Calculated properties

r2SCAN+rVV10 predicts that the clean Nb(110) surface after uptake of 19.6 F atoms/nm² (0.92 nm² supercell) (remark: a rebuilt layer, which a real surface needn't reach) has an average Bader charge before modification on lifted surface Nb bonded to 6 added F of -0.10 e and a ⟨q$_{Bader}$⟩ after modification, lifted surface Nb bonded to 6 added F of 3.10 e.

r2SCAN+rVV10 predicts that the initially bare (100) surface of NbN after N→O exchange of 7.7 per nm² (0.78 nm² supercell) (remark: a rebuilt layer, which a real surface needn't reach) has an average Bader charge before modification on lifted surface Nb bonded to 3 added O of 1.81 e and a ⟨q$_{Bader}$⟩ after modification, lifted surface Nb bonded to 3 added O of 1.88 e.